First-principles data

Within transition-state theory on r2SCAN+rVV10, the reaction Hf(NMe2)4 → Hf(NMe2)3* + NMe2* (Hf(NMe2)4 = tetrakis(dimethylamido)hafnium) at a full inhibitor layer of ethanethiol (bound by EtSH → C2H5S* + ½ H2; 6.3 per nm²) on bare ruthenium(0001) (1.57 nm² supercell, gas pressure 10 Pa) (remark: not checked against measurements; a structure isn't fully relaxed; from a constrained structure, not a true saddle; with estimated vibrations) is found to have a log10 of the frequency factor for reaction of the adsorbed molecule in s⁻¹ at 250 °C of 8.6 and a log10(k/s⁻¹) from the adsorbed state at 250 °C of -36.2.

Within transition-state theory on r2SCAN+rVV10, the reaction MoCl5 → MoCl4* + Cl* at a full inhibitor layer of pentanenitrile (bound by BuCN → C5H8N* + ½ H2; 2.7 per nm²) on bare W(110) (1.48 nm² cell, gas at 10 Pa) (remark: not checked against measurements; an unconfirmed saddle; the inhibitors move aside, over an unknown barrier; with estimated vibrations) is found to have a log10 of the frequency factor for reaction of the adsorbed molecule in s⁻¹ at 400 °C of 13.2 and a log10(k/s⁻¹) from the adsorbed state at 400 °C of 10.7.

The reaction O-H* + Ru(tmm)(CO)3 → O-Ru(CO)3(tmm·H)* (Ru(tmm)(CO)3 = tricarbonyl(trimethylenemethane)ruthenium) at a full inhibitor layer of tris(dimethylamino)(methyl)silane (bound by SiMe(NMe2)3 + H* → SiC5H15N2* + C2H7N; 0.7 per nm²) on amorphous SiO₂ with a methylated surface, used as a model of SiOCH, having 2.8 Si-CH₃ and 1.4 OH per square nanometer (1.45 nm² supercell, gas pressure 10 Pa) was studied in transition-state theory on r2SCAN+rVV10 (remark: not checked against measurements; one patch of a glass that a learned potential made; the slab may have a lower form; with estimated vibrations), where its log10 of the frequency factor for reaction of the adsorbed molecule in s⁻¹ at 250 °C equals 13.1 and its log10(k/s⁻¹) from the adsorbed state at 250 °C equals -3.8.

Within transition-state theory on r2SCAN+rVV10, the reaction MoO2Cl2 → MoO2Cl* + Cl* at a full inhibitor layer of aniline (bound by aniline → C6H6N* + ½ H2; 2.6 per nm²) on bare molybdenum(110) (1.54 nm² supercell, gas pressure 10 Pa) (remark: not checked against measurements; from a constrained structure, not a true saddle; the adsorbed precursor is ionized, so this holds only at about one per cell; the top may be a constrained point on the way into the layer; with estimated vibrations) is found to have a log10 of the frequency factor for reaction of the adsorbed molecule in s⁻¹ at 400 °C of 11.5 and a log10(k/s⁻¹) from the adsorbed state at 400 °C of 4.2.

The reaction benzotriazole → C6H4N3* + H* (by C-H scission) on bare copper(111) (0.88 nm² supercell, gas pressure 10 Pa) was studied in transition-state theory on r2SCAN+rVV10 (remark: this method missed its lab check on sticking probabilities; with estimated vibrations), where its log10 of the frequency factor for reaction of the adsorbed molecule in s⁻¹ at 250 °C equals 13.1 and its log10(k/s⁻¹) from the adsorbed state at 250 °C equals 3.9.

Within transition-state theory on r2SCAN+rVV10, the reaction AlMe3 → AlMe2* + Me* (AlMe3 = trimethylaluminium) on a-HfO₂ with a surface OH coverage of 6.7 per nm² (1.19 nm² supercell, gas pressure 10 Pa) (remark: this method missed its lab check on sticking probabilities; one patch of a glass that a learned potential made; with estimated vibrations) is found to have a log10 of the frequency factor for reaction of the adsorbed molecule in s⁻¹ at 250 °C of 12.7 and a log10(k/s⁻¹) from the adsorbed state at 250 °C of 6.8.

The reaction MoCl5 → MoCl4* + Cl* at a full inhibitor layer of butylamine (bound by BuNH2 → C4H10N* + ½ H2; 5.6 per nm²) on bare (100) face of TiN (1.78 nm² supercell, gas pressure 10 Pa) was studied in transition-state theory on r2SCAN+rVV10 (remark: not checked against measurements; from a constrained structure, not a true saddle; the adsorbed precursor is ionized, so this holds only at about one per cell; with estimated vibrations), where its log10 of the frequency factor for reaction of the adsorbed molecule in s⁻¹ at 400 °C equals 10.8 and its log10(k/s⁻¹) from the adsorbed state at 400 °C equals 10.1.

Within transition-state theory on r2SCAN+rVV10, the reaction SiH3(NSi2H6) → SiH3* + NSi2H6* (opening one of the surface's Si-Si bonds) on H/Si(100)-(2×1) at one H per dimer atom (1.18 nm² supercell, gas pressure 10 Pa) (remark: this method missed its lab check on sticking probabilities; with estimated vibrations) is found to have a log10 of the frequency factor for reaction of the adsorbed molecule in s⁻¹ at 250 °C of 11.0 and a log10(k/s⁻¹) from the adsorbed state at 250 °C of -7.0.

Within transition-state theory on r2SCAN+rVV10, the reaction Ru(dmbd)(CO)2* + H2 → RuH(CO)2(dmbd·H)* (and then RuC8H12O2 leaves to the gas) on TiO₂ (amorphous, 4.1 OH/nm²) with the adsorbate from Ru(dmbd)(CO)₃ → Ru(dmbd)(CO)₂* + CO (1.46 nm² supercell, gas pressure 10 Pa) (remark: not checked against measurements; a lower path may exist; one patch of a glass that a learned potential made; the saddle may be that of another motion) is found to have a log10 of the frequency factor for reaction of the adsorbed molecule in s⁻¹ at 250 °C of 14.2 and a log10(k/s⁻¹) from the adsorbed state at 250 °C of 5.0.

Within transition-state theory on r2SCAN+rVV10, the reaction [C4H12NSi]* + Mo(cht)(CO)3 → [C4H12NSi]Mo(cht)(CO)2* + CO (Mo(cht)(CO)3 = tricarbonyl(cycloheptatriene)molybdenum) at a full inhibitor layer of bis(dimethylamino)dimethylsilane (bound by SiMe2(NMe2)2 + H* → SiC4H12N* + C2H7N; 1.8 per nm²), less one molecule per cell, on a-Al₂O₃ with a surface OH coverage of 7.2 per nm² (1.11 nm² supercell, gas pressure 10 Pa) (remark: not checked against measurements; from a constrained structure, not a true saddle; one patch of a glass that a learned potential made; the constraint may raise the top; the slab has a lower form; with estimated vibrations) is found to have a log10 of the frequency factor for reaction of the adsorbed molecule in s⁻¹ at 250 °C of 13.1 and a log10(k/s⁻¹) from the adsorbed state at 250 °C of -4.9.

Within transition-state theory on r2SCAN+rVV10, the reaction [C2H3O2]* + MoCl5 → Cl* + [C2H3O2]MoCl4* at a full inhibitor layer of acetic acid (bound by AcOH + OH* → C2H3O2* + H2O; 5.6 per nm²), less one molecule per cell, on Cu2O(100) with 5.6 bridging OH per nm² (a model of copper's native oxide) (1.43 nm² cell, gas at 10 Pa) (remark: not checked against measurements; from a constrained structure, not a true saddle; the constraint may raise the top; with estimated vibrations) is found to have a log10 of the frequency factor for reaction of the adsorbed molecule in s⁻¹ at 400 °C of 13.2 and a log10(k/s⁻¹) from the adsorbed state at 400 °C of 7.7.

The reaction C3H9Si* + H2 → C3H10Si + H* at a full inhibitor layer of (dimethylamino)trimethylsilane (bound by SiMe3(NMe2) + H* → SiC3H9* + C2H7N; 3.9 per nm²) on amorphous Ta2O5 with 4.7 OH per nm² (1.27 nm² cell, gas at 10 Pa) was studied in transition-state theory on r2SCAN+rVV10 (remark: this method missed its lab check on layers' densities and losses; one patch of a glass that a learned potential made; the slab has a lower form; with estimated vibrations), where its log10 of the frequency factor for reaction of the adsorbed molecule in s⁻¹ at 250 °C equals 9.6 and its log10(k/s⁻¹) from the adsorbed state at 250 °C equals -12.9.